Computed values

Si substituting for Co at the coincidence interface of B20 CoSi(001) with TiN(001), antisite areal density 1/0.77 nm⁻², 4:9 coincidence-site supercell, twisted by 0°, with -2.4% and -2.4% strain on TiN
functional: DFT (r2SCAN)
remark: not checked against measurements; an idealized interface, with no sites tried inside the TiN; the host has moments that may be an artifact; the interface was relaxed in a higher electronic state
free-surface segregation energy of an antisite atom in CoSi, segregated to the CoSi fracture surface (negative if bound): -2.40 eV

the transition state of the gas-phase silylation SiHCl3 + SiH2Cl2 → SiHCl2SiHCl2 + HCl, singlet path
functional: ωB97X-D3(BJ)
bond-breaking Si···Cl distance: 2.51 Å
Mayer bond order of the breaking Si–Cl bond: 0.55
bond-breaking H···Si distance: 1.78 Å
Mayer bond order of the breaking H–Si bond: 0.30
forming Si–Si bond length: 2.59 Å
Mayer bond index of the incipient Si–Si bond: 0.51

free pair of neutral aluminum and molybdenum atoms, lowest electronic state obtained, classical binary collision, repulsive part of the potential only, energy in the centre-of-mass frame
functional: scalar-relativistic CCSD(T)
remark: not checked against measurements
σm at 100 eV: 3.74 Å²

(-111)-oriented monoclinic HfO2 after surface hydroxylation (2.3 × 10¹⁴ terminal and 2.3 × 10¹⁴ bridging OH groups/cm²), N atom (in C2H7N, which has no bond to the surface; bonded to H and 2 C) of reacted Hf(NMe2)4 (split into C6H18HfN3 (on Hf and O) and C2H7N (with H from the slab, with no bond to the surface)), surface concentration Γ = 0.76 nm⁻²
functional: r2SCAN ΔSCF on r2SCAN+rVV10 geometries
remark: not checked against measurements; other products may be lower
N 1s binding energy shift relative to N bonded to 2 C and one Hf in gas-phase TDMAH: 1.16 eV
N 1s binding-energy shift excluding final-state relaxation (reference: N bonded to 2 C and Hf in the gas-phase Hf(NMe2)4 precursor): 1.28 eV
N 1s final-state shift referenced to N bonded to 2 C and Hf in gaseous TDMAHf: -0.12 eV

clean tungsten (110) versus OH-terminated amorphous SiO2 (4.1 OH/nm²), initial uptake of (cyclopentadienyl)tris(dimethylamido)hafnium after the inhibitor aniline (100 Pa; a full layer wherever it stays), partial pressure of the precursor: 10 Pa
functional: transition-state theory on r2SCAN+rVV10 (no better than guessing on published processes)
remark: this method missed its lab check on sticking probabilities; first steps on ideal surfaces, not a film's selectivity; one patch of a glass that a learned potential made; the slab has a lower form; this approach missed its lab check on selectivity; uptake on W(110) is rough
base-10 logarithm of the uptake rate on W(110) relative to SiO2 at 150 °C: -3.9
base-10 logarithm of the uptake rate on W(110) relative to SiO2 at 250 °C: -5.3
base-10 logarithm of the uptake rate on W(110) relative to SiO2 at 350 °C: -6.2

TiAl3 [I4/mmm], Mg migration by the vacancy mechanism, on Al's site, paired with a vacancy of Al
functional: optB86b-vdW on r2SCAN geometries
remark: not checked against measurements; the host rearranges differently round the pair and the lone vacancy
impurity–vacancy binding energy (positive if attractive): 0.45 eV

non-crystalline SiCN hydrogenated to 39 at.% H (cell formula Si36N22C28H54), reaction Si-CH3 + CH3OH → Si-OCH3 + CH4 of one molecule with one Si-CH3 bond, mean from a sample of 3 typical bonds
functional: PBE0-D3(BJ) on r2SCAN+rVV10 geometries
remark: barely checked against measurements; the glass is a bond-switching model; probably about 0.2 eV too low, to judge by coupled cluster on molecules
ΔE‡ (relative to the separated gas molecule and glass): 1.93 eV
E_act with respect to the molecule's most favorable state next to the bond: 2.53 eV

a-Si3N4 with an areal density of 4.3 per nm² for NH2 and 4.3 per nm² for NH, (2,4-dimethylpentadienyl)(ethylcyclopentadienyl)ruthenium adsorbed on a full inhibitor layer of acetic acid (bound by AcOH + NH2* → C2H3O2* + NH3; 4.3 per nm²), 10 Pa gas pressure, 1.16 nm² cell
functional: transition-state theory on r2SCAN+rVV10
remark: not checked against measurements; one patch of a glass that a learned potential made; the slab has a lower form; with estimated vibrations
log10 θ_mol,eq (fractional, non-reactive) at 250 °C: -6.6

splitting of the Zr–N bond of Zr(OH)3-NH2 (a molecular model of the oxidised surface of zirconium nitride) on reaction with HCl in water, with 3 extra waters treated explicitly, 1 mol L⁻¹ preassembled etchant, metal first coordinates the incoming group
functional: LC-ωPBE-D3(BJ)/SMD//B3LYP-D4
remark: this method missed its lab check; the change with temperature is unreliable; the metal has fewer neighbors than in many solids, so may react far more easily than its film; the metal may hold too few waters; ωB97M-V's barriers on metals are below measured ones
common logarithm of the transition-state theory (TST) rate per bond per second with 1 molar pre-associated etchant at 80 °C: 4.2

Mo(321) with adsorbed SiH
functional: RPBE//rev-vdW-DF2
remark: the same calculation in rev-vdW-DF2 missed its lab check; some starts fell apart, so it may be short-lived
ΔEf [SiH4(g)/H2(g) reference]: -1.49 eV

the gas-phase abstraction MoH2Cp2 + NH2 → MoHCp2 + NH3
functional: PBE0-D3(BJ)//ωB97X-D3(BJ)
remark: the same calculation in ωB97M-V missed its lab check on transition metals' reaction enthalpies
ΔH_rxn at 298 K: -163.5 kJ mol⁻¹

Ru(0001) (clean surface), ordered monolayer of the carboxylic acid C11H5F17O2 (R-COOH → RCOO* + ½ H2, R = 1H,1H,2H,2H-perfluorodecyl), packing density 3.17 molecules/nm², 2 per supercell
functional: optB88-vdW on rev-vdW-DF2 geometries
remark: not checked against measurements; noisy by about 0.05 eV
work function of the surface without the monolayer: 5.32 eV